DFT results

* rock salt ZrN [Fm-3m, no. 225]: r2SCAN+rVV10 density of states within about 0.4 eV of the Fermi level 0.311 states/eV per atom
* Ta3Sb [Pm-3n, no. 223], tin-for-antimony substitution, site fraction 1/8: DFT (PBE) density of states within about 0.4 eV of the Fermi level 0.513 states/eV per atom
* RuO2 [P42/mnm]: DFT (r2SCAN) density of states within about 0.4 eV of the Fermi level 0.567 states/eV per atom
* Ir2NiSi6 [C2/m], neutral Ni vacancy, 36-atom cell: RPBE density of states within about 0.4 eV of the Fermi level 0.286 states/eV per atom
* Ti3VO8 [Cmmm, no. 65], bismuth-for-titanium substitution (site 1 of 2), site fraction 1/6: vdW-DF-cx (remark: doubtful) density of states within about 0.4 eV of the Fermi level 0.167 states/eV per atom, spin polarisation near the Fermi level 47.91 %
* Sc3B5As8 [Pm, no. 6], selenium-for-arsenic substitution (site 8 of 8), site fraction 1/16: DFT (r2SCAN) density of states within about 0.4 eV of the Fermi level 0.259 states/eV per atom
* TiTaCN [R3m, no. 160], neutral carbon interstitial, cell size N_atoms = 28: r2SCAN+SOC density of states within about 0.4 eV of the Fermi level 0.327 states/eV per atom
* Ga6N5As [P3m1, no. 156], tin-for-gallium substitution (site 2 of 6), doped with 16.7% tin: DFT (PBEsol) density of states within about 0.4 eV of the Fermi level 0.199 states/eV per atom
* Nb6AlIn [Pm-3]: PW91 density of states within about 0.4 eV of the Fermi level 1.287 states/eV per atom
* Ga3PSb2 [P3m1], neutral Ga interstitial, 24-atom cell: DFT-LDA density of states within about 0.4 eV of the Fermi level 0.128 states/eV per atom
* Ag6InSn [P4/mmm, no. 123], neutral silver monovacancy (next to 8 Ag and 4 Sn), cell size N_atoms = 32: DFT (PBE) (remark: doubtful) density of states within about 0.4 eV of the Fermi level 0.286 states/eV per atom
* NiCuAl [P3m1, no. 156]: DFT (PBE) density of states within about 0.4 eV of the Fermi level 0.600 states/eV per atom
* HfZrN2 [P3m1], Ta substituting for Zr (site 3 of 4), 25% Ta: DFT (PBE) density of states within about 0.4 eV of the Fermi level 0.265 states/eV per atom
* RhSb2Se8 [P-1]: revPBE density of states within about 0.4 eV of the Fermi level 0.342 states/eV per atom
* TiNbRu4Al2 [R-3m, no. 166]: DFT-LDA (remark: doubtful) density of states within about 0.4 eV of the Fermi level 0.468 states/eV per atom
* Nb2MoN3 [P-6m2, no. 187], neutral nitrogen monovacancy (next to 3 Mo and 3 Nb), cell size N_atoms = 24: DFT (PBEsol) (remark: doubtful) density of states within about 0.4 eV of the Fermi level 0.327 states/eV per atom